DFT results

## bixbyite In2O3 in Ia-3, vacancy of In, on the In site with 6 O neighbours at a mean 2.19 Å, net spin 1 μB at charge 0 and 0 μB at charge -1
DD-r2SCAN results
remark: one charge is never the lowest (negative U)
transition level above valence band (0/-1): 2.59 eV
transition level below conduction band (0/-1): 0.93 eV

## H-transfer step from adsorbed CH2NCH2 to the Cu(111) surface, CH2NCH2* → CH2NCH* + H*
harmonic transition-state theory on RPBE//rev-vdW-DF2 results
log10 of the forward rate constant in s⁻¹ (200 °C): 3.3
log10 of the forward rate constant in s⁻¹ (300 °C): 5.1
log10 of the forward rate constant in s⁻¹ (400 °C): 6.4
log10 of the backward rate constant in s⁻¹ (300 °C, per site at unit coverages): 8.8

## 4H-SiC in P63mc, interstitial Al, in the lowest form on its migration path
r²SCAN results
remark: a rival form or path lies close; not checked against measurements
relaxation volume (charge +1, Fermi level at the valence band top): 14.3 Å³
relaxation volume (charge +1, Fermi level at the conduction band bottom): 14.7 Å³

## Co-doped Σ5 (310)[001] symmetric tilt grain boundary in fcc Rh, number of solute atoms per unit GB area = 1.09 nm⁻²
RPBE results
remark: the same calculation in r2SCAN missed its lab check
segregation energy from its most stable site in bulk Rh (negative if bound) (most stable site): -0.13 eV

## amorphous sp²-bonded BN, reaction B-N + HF → B-F + H-N of one molecule with one B-N bond, at one 1.46 Å bond picked as typical, with the attacked B bonded to 3 N, and the leaving N to 3 B at angles of 121° and 129° to the bond, with the molecule beside it, before it reacts
r2SCAN+rVV10 results
remark: the glass is a bond-switching model
Bader charge of the attacked B: 2.28 e
Bader charge of the leaving N: -2.26 e
Bader charge of the molecule's F: -0.80 e
Bader charge of the transferred H: 0.74 e

## Si-I, B-S pair (B_Si–S_Si), charge 0, spin 1/2, about C3v symmetry, nucleus: B with 3 Si at 2.02 Å, part of the defect and with the most spin
r2SCAN on HSE06 geometries results
remark: probably depends on the cell's size; in a test radical the isotropic part was over 25% off the all-electron value
isotropic ¹¹B hyperfine coupling a: 53.2 MHz
axial ¹¹B hyperfine coupling b (A∥ = a + 2b): 15.2 MHz

## reaction of GeCl4 with N2H4 to form GeCl3NHNH2 and HCl in the gas phase
PW6B95-D3(BJ)//ωB97X-D3(BJ) results
remark: the same calculation in ωB97M-V missed its lab check on activation energies
activation enthalpy at 298 K (from separated reactants, singlet path): 52.2 kJ/mol

## bare amorphous InGaZnO4, S atom (in SH; bonded to H, and to 2 Zn of the surface) of reacted H2S (split into SH (on Zn) and H (on O)), coverage 0.86 per nm²
HSE06 ΔSCF on r2SCAN+rVV10 geometries results
remark: not checked against measurements; one small patch, and a learned potential made the glass; other products may be lower
core-level S 2p3/2 binding-energy shift (relative to S bonded to 2 H in gaseous H2S): -1.53 eV

## alpha-quartz SiO2 in P3221, P on Si's site next to interstitial H, charge -1, spin 1/2, about C1 symmetry, nucleus: P with 1 H at 1.44 Å and 4 O at 1.67 to 1.77 Å, part of the defect and with the most spin
PBEsol on HSE06 geometries results
remark: this charge is never the stable one
net spin on the atom (in its Voronoi cell): 0.474 electrons

## the gas-phase reaction WCl5 + cyclo[OSiH2OSiH2OSiH2] → W(OSiH2OSiH2OSiH2Cl)Cl4, second reactant: a molecular model of a siloxane ring of three Si; surface modeled: silica
ωB97X-D3(BJ) results
remark: the new group bends back onto the metal, which a surface may not allow; the bond is only partly broken in the product
reaction entropy at 298 K and 1 bar: -167.1 J/(mol K)
zero-point contribution to the reaction enthalpy: 4.0 kJ/mol

## HfBr4 on the 0.25 ML hcp-O (2×2) precovered Ru(0001) surface, adsorbed without dissociation, 0.99/nm²
rev-vdW-DF2 results
remark: not checked against measurements; partly dissociated, with a bond stretched by over 18%; a bond of the surface opens
adsorption energy (negative if bound): -2.99 eV

## clean Ge(001)-2x1, Si top layer, reaction SiH2Cl2(g) → SiH2Cl* + Cl* (dissociative adsorption; the two halves go to the two atoms of one dimer) at whichever two nearby dimer atoms give the lowest path (bare Si and bare Si), periodic surface cell, 2.56 nm²
transition-state theory on HSE06-D3(BJ)//r2SCAN+rVV10 results
remark: r2SCAN+rVV10 missed its lab check on barriers
log10 of the rate of crossing the barrier in s⁻¹ (from the gas at 1 Torr, per free site, 400 °C): 4.3
log10 of the rate of crossing the barrier in s⁻¹ (from the gas at 1 Torr, per free site, 500 °C): 3.9

## F-transfer step from adsorbed MoF5 to the Mo(110) surface, MoF5* → MoF4* + F*
optB88-vdW//rev-vdW-DF2 results
remark: the same calculation in rev-vdW-DF2 missed its lab check; it probably has a faster way to split
activation barrier from the adsorbed reactant: 0.09 eV
energy of the transition state relative to the gas-phase reactant: -3.99 eV

## gaseous SbCl3(PH3)⁻, doublet, in loosely held pieces, anion of: trichloro(phosphine)antimony
ωB97X-D3(BJ) results
Hirshfeld charge on the Sb atom: 0.23 e
least positive Hirshfeld charge on one Cl atom: -0.46 e
most positive Hirshfeld charge on one Cl atom: -0.26 e
Hirshfeld spin population on the Sb atom: 0.81
lowest Hirshfeld spin population on one Cl atom: 0.05
highest Hirshfeld spin population on one Cl atom: 0.07

## amorphous GaZnO_x (Ga/Zn = 1/2), O atom (bonded to 1 Ga and 3 Zn; 3.22 Å from the defect) at an O vacancy holding one H (charge -1; as H on metal; the missing O was bonded to 2 Ga and 1 Zn; nearest metals Zn at 1.6 Å, Ga at 1.8 Å, Zn at 3.0 Å, Ga at 3.2 Å and Zn at 3.3 Å)
r²SCAN results
remark: not checked against measurements; a learned potential made the glass; metals trap two of the electrons, and in HSE06 such forms are almost never as stable as charge +1; without the cell's charged background, about 0.2 eV higher per unit of positive charge; with the core hole its sign may differ
initial-state O 1s binding-energy shift (relative to its element's mean in the defect-free film): 0.33 eV
initial-state O 1s binding-energy shift (relative to the same atom without the defect): -0.35 eV

## a free-standing (110) film of 6 cation layers cut from tetragonal (P42/nmc) HfO2, indexed on a 3.6 × 3.6 × 5.2 Å cell, with 2 × (O added as a peroxide) on each face per 26 Å² cell
one-shot HSE06 on r2SCAN+rVV10 orbitals and geometries results
remark: not checked against measurements; the bare film was held to its symmetry
energy change from the bare film (per O added as a peroxide, taking up O2, negative if favorable): 0.128 eV
change in ionisation energy from the bare film (from the bulk band edge, mean of both faces): 0.19 eV

## reaction Ni(tmeda)Cl* → NiCl* + tmeda* on Al/Ni-terminated NiAl(110), tmeda: tetramethylethylenediamine
r2SCAN+rVV10//rev-vdW-DF2 results
remark: the same calculation in rev-vdW-DF2 missed its lab check
activation barrier from the adsorbed reactant: 0.79 eV

## CaF2 in Fm-3m, (211) surface, fluorite-type structure, 15.5 Å slab, relaxed in the 1×1 cell, cut between atomic planes 1.11 Å apart, with Ca and F outermost on both sides
r²SCAN results
remark: may depend on the slab's thickness; may be a surface state
depth of the highest filled level below the vacuum level: 8.40 eV

## ZrRu3C in Pm-3m
r2SCAN + Boltzmann transport with electron-phonon scattering results
remark: this method missed its lab check
phonon-limited resistivity at 295 K: 11.4 μΩ cm
electron mean free path at 295 K, as ρλ over the phonon-limited resistivity: 14.4 nm

## glassy phosphosilicate network of composition Si32P4O74 with 0.125 P atoms per Si, one N2 molecule, guest in the most stable position of one cell, its centre 2.99 Å from the nearest atom of the empty glass, nearest guest–host pair N–O at 2.92 Å
PBE0-D3(BJ) on r2SCAN+rVV10 geometries results
remark: not checked against measurements; the glass is a bond-switching model
solution energy (from the free gas, negative if bound): -0.19 eV

## β-Si3N4, C-O pair (C_Si–O_N), charge -2, spin 1/2, on the N site with 3 Si at a mean 1.74 Å, about C1 symmetry, nucleus: Si with 4 N at 1.72 to 1.77 Å, 3.04 Å from the atom with the most spin
PBEsol on HSE06 geometries results
net spin on the atom (in its Voronoi cell): 0.028 electrons

## gaseous 1,3-butadiene, C atom (bonded to H and 2 C; one of 2 alike), free gas-phase molecule
r2SCAN+rVV10 results
bond length C-H: 1.09 Å
shortest bond length C-C: 1.34 Å
longest bond length C-C: 1.45 Å

## interstitial H near the a-SiO2/a-InGaZnO4 interface in structure model 2, distance to interface 2 = 0.4 Å, in a-SiO2, CN(O) = 1 at q = +1, CN(Zn) = 1 at q = -1
HSE results
remark: one site in one model; a metastable level; the H stays a proton, with its electrons on the stack's own atoms; its depth differs with its charge; this method missed its lab check; includes rebonding
vertical level above valence band of amorphous InGaZnO4 (charge -1 to 0): 0.10 eV
relaxation energy after the vertical transition (charge -1 to 0): 2.04 eV
mass-weighted displacement ΔQ between the charge states (0/-1): 11.8 amu^½ Å

## α-GaN, Ge-vacancy pair (Ge_Ga–V_N), lowest formation energy configuration for each q
HSE results
remark: the pair may not be bound; not checked against measurements
change in formation energy at a hydrostatic volume change of -1.5% (charge +2, Fermi level at the valence band top): 18 meV
change in formation energy at a hydrostatic volume change of +1.5% (charge +2, Fermi level at the valence band top): -31 meV
change in formation energy at -2% biaxial strain in the (001) plane (charge +2, Fermi level at the valence band top): 101 meV
change in formation energy at +2% biaxial strain in the (001) plane (charge +2, Fermi level at the valence band top): 73 meV
change in formation energy at -1% strain under uniaxial stress along [100] in the most favourable orientation (charge +2, Fermi level at the valence band top): 91 meV
change in formation energy at +1% strain under uniaxial stress along [100] in the most favourable orientation (charge +2, Fermi level at the valence band top): 36 meV

## dissociative ionization of gaseous FeI2(CO)4 into FeI(CO)4 + I⁺ + 2 e⁻ by electron impact
r2SCAN-D4//ωB97X-D3(BJ) results
remark: not checked against measurements; includes a large, rough spin-orbit shift
thermochemical threshold energy at 0 K: 11.86 eV

## CHNH* → HCN* + H* on Al/Rh-terminated RhAl(110)
RPBE//rev-vdW-DF2 results
remark: not checked against measurements
reaction energy (each species adsorbed separately): 0.22 eV

## gas-phase reaction HfCpCl3 + cyclo[OSiH2OSiH2OSiH2OSiH2] → Hf(OSiH2OSiH2OSiH2OSiH2(cyclo[CHCHCHCHCH]))Cl3, second reactant: a molecular model of a siloxane ring of four Si; surface modeled: silica
r2SCAN-D4//ωB97X-D3(BJ) results
remark: not checked against measurements; the new group bends back onto the metal, which a surface may not allow
reaction enthalpy at 298 K: 54.1 kJ/mol

## AlCl/Co(0001) adsorption system
rev-vdW-DF2 results
zero-point energy change on adsorption: 0.04 eV
net Bader charge on the adsorbate: 0.82 e
work function change on adsorption (one adsorbate per 0.85 nm²): 0.28 eV
highest harmonic wavenumber of the adsorbate: 565 cm-1

## vacant O site near the boundary between non-crystalline Al2O3 and non-crystalline InGa3Zn2O8, within non-crystalline Al2O3, 0.4 Å from interface no. 2
HISS results
remark: one site in one model; one charge is only metastable; a nearby site is lower; a lower state of another sort isn't counted; includes a wider rearrangement of the stack; a lower structure may be missing; the same calculation in HSE06 missed its lab check
transition level above valence band of amorphous InGa3Zn2O8 (+2/0): 4.44 eV

## bare Ir(111), S atom (bonded to 3 Ir of the surface) of adsorbed atomic S, coverage 0.98 per nm²
r2SCAN+rVV10 results
bond length S-Ir (to the surface): 2.29 Å
height above the adsorbate-free surface's top heavy atom: 1.7 Å

## O vacancy near the interface of orthorhombic Hf0.5Zr0.5O2(100) on amorphous SiO2, 5.0 Å into the amorphous SiO2 from interface 1, total charge 0, reaction: Si-Si + H2O → Si-OH + H-Si
r2SCAN+rVV10 results
remark: one path at one site in one model; may include a change elsewhere in the stack; the products have a lower arrangement; not checked against measurements
energy of the final state relative to the neutral site alone and H2O in the gas: -1.87 eV

## bare W(110), bis(cyclopentadienyl)dimethylhafnium adsorbed on a full inhibitor layer of aniline (bound by aniline → C6H6N* + ½ H2; 2.0 per nm²), less one molecule per cell,, 1.48 nm² cell
optB88-vdW//r2SCAN+rVV10 results
remark: not checked against measurements
molecular adsorption energy (negative if bound): -1.43 eV